Calculated properties

formula  system  method  remark  result
In-Ga-O in the amorphous phase (In:Ga at. ratio 1:5)  In atom (bonded to 6 O; 3.70 Å from the defect) at an O vacancy holding one H (charge -1; as H on metal; the missing O was bonded to 3 Ga; nearest metals Ga at 1.6 Å, In at 1.8 Å, Ga at 2.1 Å, Ga at 3.1 Å and Ga at 3.4 Å)  LAK on r²SCAN geometries  such values missed their lab check, which had only other elements; a learned potential made the glass; metals trap two of the electrons, and in HSE06 such forms are almost never as stable as charge +1; the sign means little, as η is near 1  ¹¹⁵In nuclear quadrupole coupling constant (C_Q) 219 MHz
amorphous In-Zn oxide (In:Zn = 5:1)  In atom (bonded to 6 O; 2.88 Å from the defect) at interstitial H (charge -1; as a hydroxyl; nearest metals In at 2.7 Å, In at 2.8 Å, In at 2.8 Å, In at 2.8 Å and In at 2.9 Å)  HSE06 on r²SCAN geometries  such values missed their lab check, which had only other elements; a learned potential made the glass; metals trap two of the electrons, and in HSE06 such forms are almost never as stable as charge +1; includes a lasting rearrangement of the glass  ¹¹⁵In nuclear quadrupole coupling constant (C_Q) 304 MHz
amorphous oxide with a metal composition of In:Ga:Zn = 2:1:2  In atom (bonded to 5 O; 2.62 Å from the defect) at an O vacancy holding two H (charge +2; as one H on metal and a hydroxyl; the missing O was bonded to 1 In, 1 Ga and 2 Zn; nearest metals Zn at 1.8 Å, Zn at 2.0 Å, Ga at 2.2 Å, In at 2.9 Å and Zn at 3.3 Å)  r2SCAN  such values missed their lab check, which had only other elements; a learned potential made the glass; the sign means little, as η is near 1  ¹¹⁵In nuclear quadrupole coupling constant (C_Q) 186 MHz; asymmetry parameter of the nuclear quadrupole interaction 0.99
amorphous In-Ga-Zn oxide (In:Ga:Zn = 3:1:1)  In atom (with a share of the trapped electrons; neighbours O at 2.15, 2.16, 2.20, 2.22 and 2.35 Å; nearest metal Ga at 2.96 Å; 1.93 Å from the defect) at an O vacancy (charge 0; the missing O was bonded to 2 In and 1 Ga; nearest metals Ga at 1.6 Å, In at 1.9 Å, In at 2.6 Å, In at 3.5 Å and In at 3.7 Å)  r2SCAN  such values missed their lab check, which had only other elements; a learned potential made the glass; it may ionize in a larger cell  ¹¹⁵In nuclear quadrupole coupling constant (C_Q) -151 MHz; asymmetry parameter of the nuclear quadrupole interaction 0.80